First-principles data

compound  space group  system  functional  remark  result
Ti6Fe5Ir  Cmmm  193Ir Mössbauer spectrum  r²SCAN  -  Ir quadrupole splitting 0.26 mm/s; V$_{zz}$(Ir) 1.55 ×10²¹ V/m²; (V$_{xx}$ − V$_{yy}$)/V$_{zz}$ at the Ir site 0.80
rhombohedral Ba$_{3}$O$_{9}$W$_{2}$  R$\bar{3}$c, No. 167  point defect $\mathrm{O_{i}}$  r2SCAN with HSE06 band edges  further charges may be stable  ZPL energy for hole capture by the -2 charge state 2.93 eV; reorganisation energy λ for hole capture by a centre of charge -2 1.61 eV; mean phonon energy E$_{ph}$ for capture of a hole by the -2 charge state 33 meV; lower-bound estimate of the Huang–Rhys parameter S for hole trapping in charge state -2 48.4; classical barrier for nonradiative hole capture in charge state -2 0.27 eV; emission peak energy for radiative hole capture in charge state -2 1.32 eV
triclinic CaHfO$_{7}$Ti$_{2}$  P$\bar{1}$, No. 2  point defect $\mathrm{Nb_{Ti}}$, Wyckoff position 2i (0.13, 0.88, 0.25), at the chemical potential limit that most favours the defect  r2SCAN with HSE06 band edges  -  defect formation energy at mid-gap -1.12 eV
tetragonal CrNi$_{7}$  P4/mmm, No. 123  -  r²SCAN  -  reflectance dip wavelength 740 nm; minimum reflectance of the dip 67 %
orthorhombic AuOSeY  Cmme, No. 67  -  r2SCAN shifted to the HSE06 gap  -  direct optical absorption coefficient α at λ = 589 nm 11 per μm
orthorhombic As$_{2}$IrSr  Cmcm, No. 63  -  r²SCAN  -  absolute value of the nuclear quadrupole coupling constant of iridium 219 MHz; highest pure quadrupole resonance frequency of iridium 114 MHz
tetragonal Cu$_{3}$IrSn$_{4}$Sr$_{2}$  P$\bar{4}$m2, No. 115  -  r²SCAN  -  V$_{zz}$(Ir) -3.13 ×10²¹ V/m²; (V$_{xx}$ − V$_{yy}$)/V$_{zz}$ at the Ir site 0.00
tetragonal AuTh$_{2}$  I4/mcm, No. 140  -  r²SCAN  -  absolute value of the nuclear quadrupole coupling constant of gold 81.5 MHz; highest pure quadrupole resonance frequency of gold 40.8 MHz
triclinic La$_{6}$O$_{12}$Sn  P$\bar{1}$, No. 2  -  r²SCAN  -  electronic density of states N(E$_{F}$) with SO coupling 0.20 per eV per atom
Ba3Sn2  P43212  -  HSE06+SOC  -  intrinsic S at room temperature -406 uV/K
6H-SiC(0001)–MoN interface  -  -  r²SCAN  -  interfacial energy γ -1.70 J m-2
monoclinic K$_{2}$O$_{19}$Si$_{8}$Zn$_{2}$  C2, No. 5  -  r²SCAN  -  root mean square displacement (RMSD) of K along the crystallographic a axis at 298 K 0.141 Å; u$_{rms}$(K) along b at 298 K 0.132 Å; u$_{rms}$,∥c(K, 298 K) 0.120 Å; root mean square displacement (RMSD) of Zn along the crystallographic a axis at 298 K 0.089 Å; u$_{rms}$(Zn) along b at 298 K 0.090 Å; u$_{rms}$,∥c(Zn, 298 K) 0.085 Å
amorphous Ge44Se35Te21  -  -  r2SCAN with HSE06's shift  a learned potential made the glass; this method failed a lab check: Tauc gap, between like materials  computed Tauc bandgap E$_{g}$ 0.789 eV
tetragonal CrPd$_{6}$V  P4/mmm, No. 123  -  r2SCAN+SOC  -  local orbital moment on V for spin quantisation along the c axis 0.011 Bohr magnetons; local orbital moment on Cr for spin quantisation along the c axis -0.001 Bohr magnetons; V orbital moment for magnetization along the a axis 0.009 Bohr magnetons; Cr orbital moment for magnetization along the a axis 0.005 Bohr magnetons
monoclinic IrO$_{6}$SrY$_{2}$  P2$_{1}$/c, No. 14  -  r²SCAN  -  abs(m$_{spin}$) on Ir (SOC) 0.11 Bohr magnetons
triclinic O$_{6}$Pu$_{2}$Rb  P$\bar{1}$, No. 2  -  r²SCAN  -  heat of formation -2.71 eV/atom
rhombohedral AgNiSe$_{2}$  R$\bar{3}$m, No. 166  -  r²SCAN  -  spin-wave velocity v$_{sw}$ (maximum) 45 km/s
a-Al$_{0.7}$Be$_{0.3}$O$_{1.35}$ gate dielectric on 4H-SiC  -  -  r²SCAN  a learned potential made the glass  gate insulator density ρ$_{ins}$ 2.728 g/cm³; ion-clamped dielectric constant of the insulator 2.605
tetragonal La$_{10}$O$_{3}$Sn$_{4}$  I4/mmm, No. 139  -  r²SCAN  -  Re ε$_{r}$ at 633 nm wavelength -0.13
orthorhombic CoNiPtTa  Pmmm, No. 47  -  r²SCAN  -  (V$_{xx}$ − V$_{yy}$)/V$_{zz}$ at the Ta site 0.30
vacancy-ordered double perovskite I$_{6}$PtRb$_{2}$  -  -  HSE06+SOC  -  undoped electrical conductivity over relaxation time at 600 K 0.0014 ×10¹⁸ per Ω m s; undoped electrical conductivity over relaxation time at 900 K 0.051 ×10¹⁸ per Ω m s
tetragonal Fe$_{5}$Ta$_{4}$Ti  P4/mmm, No. 123  -  r2SCAN+SOC  -  orbital magnetic moment of titanium with spins along [110] -0.025 Bohr magnetons
2H epsilon-GaSe  -  -  r2SCAN+SOC  -  intrinsic Seebeck coefficient at 600 K with DOS scattering -233 uV/K
BaAuIn2Ga  I4mm  -  r²SCAN  -  V$_{zz}$(Au) -8.95 ×10²¹ V/m²; (V$_{xx}$ − V$_{yy}$)/V$_{zz}$ at the Au site 0.00